formula, space group, case, theory, result
SiCl4, I-42m, -, SevenNet-l3i5+D3(BJ) (machine-learned potential), formation energy from the elements -1.35 eV atom⁻¹
Pb4SSe2Te, P2/m, "+1.6% (001) biaxial strain, out-of-plane dimension fixed", optB88-vdW, "strain energy 5.125 meV atom⁻¹; average in-plane normal stress (+ tensile, − compressive) 1.569 GPa"